[DFT (r2SCAN)] Zn-decorated Σ3(110) twist GB in bcc-Mo, on Mo sites, solute coverage 1.19 atoms/nm²: minimum Zn-Mo internuclear distance = 2.69 angstrom, Bader charge on the zinc solute = -0.20 e, additional expansion perpendicular to the boundary plane vs. the clean boundary = -0.02 angstrom